Computed values

crystal & symmetry & case & method & remark & result \\
\hline
SrCuSeF & P4/nmm, No. 129 & $\mathrm{Sb_{Se}}$ center, substitution level 1/8 & r2SCAN meta-GGA & - & lattice parameter a 4.068 angstrom; c 8.947 angstrom; mean distance between the dopant and its 4 nearest neighbours 2.556 angstrom; per-atom volume change ΔV/V$_{0}$ 2.049 % \\
Ta5As2P3 & P-6m2 & neutral Ta vacancy (site 3 of 3), 30-atom cell & BEEF-vdW & - & electronic density of states near the Fermi level (within about 0.4 eV) 0.489 states/eV per atom \\
Sb2OS2 & Cmc21 & - & DFT (PBEsol) & without LO-TO splitting & maximum zone-center phonon frequency (no LO-TO splitting) 462 1/cm \\
Sc$_{4}$CSe$_{3}$ & I4/mmm, No. 139 & - & r2SCAN meta-GGA & - & bulk modulus K 91 GPa \\
Ti3Ru4Al & Pmmm & - & DFT (PBEsol) & - & bulk modulus K 232 GPa \\
rubidium chromium hydride Rb$_{3}$CrH$_{6}$ & Fm$\bar{3}$m, No. 225 & $\mathrm{V_{Rb}}^{×}$ center (12-fold site), supercell of 40 atoms & DFT (PBEsol) & - & calculated largest E$_{g}$ near the Fermi energy 1.963 eV; calculated HOMO-LUMO gap 0.000 eV \\
cesium mercury indium selenide CsHg$_{2}$InSe$_{4}$ & I222, No. 23 & (010) surface plane, thickness t = 12.6 Å & DFT (PBEsol) & - & CBM depth below vacuum 3.99 eV \\
rubidium silver cobalt chloride Rb$_{2}$AgCoCl$_{6}$ & Fm$\bar{3}$m, No. 225 & - & r2SCAN meta-GGA & - & lattice parameter a 9.896 angstrom \\
ordered Cd$_{0.2}$Zn$_{0.8}$Se$_{0.4}$Te$_{0.6}$ & R3m, No. 160 & - & r2SCAN+SOC & - & CBM effective mass 0.10 m_e \\
intermetallic Au$_{5}$Sn$_{4}$ & I4/m, No. 87 & - & BEEF-vdW & - & electronic density of states near the Fermi level (within about 0.2 eV) 0.419 states/eV per atom \\
molybdenum ruthenium cobalt silicide MoRuCoSi$_{3}$ & R3m, No. 160 & - & r2SCAN+rVV10 & - & electronic density of states near the Fermi level (within about 0.4 eV) 0.333 states/eV per atom \\
Heusler Co$_{2}$MnGa & Fm$\bar{3}$m, No. 225 & - & PBEsol+DMFT & - & highest long-lived on-site d-electron moment in the paramagnetic (PM) phase 3.243 μ_B; maximum instantaneous local moment of a d shell 3.464 μ_B \\
intermetallic ScZr$_{2}$Fe & - & film with its surfaces parallel to the (001) planes, film thickness ~8 Å, plane indexed on the ordered lattice, Ru replacing the outermost Fe atoms & DFT (PBEsol) & - & electronic density of states near the Fermi level (within about 0.2 eV) 1.342 states/eV per atom \\
intermetallic Ti$_{4}$Zn & I4/mmm, No. 139 & $\mathrm{V_{Ti}}^{×}$ center (next to 8 Ti and 4 Zn), 25-atom supercell, Ti-rich conditions & DFT-LDA & doubtful: it includes the strain energy of another functional's geometry & defect formation enthalpy ΔH$_{f}$ 2.24 eV \\
intermetallic Cr$_{2}$Rh & Fd$\bar{3}$m, No. 227 & $\mathrm{Ni_{Cr}}$ center, substitution level 1/16 & PET-OMat-S (machine-learned potential) & - & substitution energy E$_{sub}$ 0.19 eV \\
Pb7S2Se3Te2 & P-1 & Bi substituting for Se (site 1 of 2), 1 in 6 & PET-OMAD-S (machine-learned potential) & - & substitution energy E$_{sub}$ 1.63 eV \\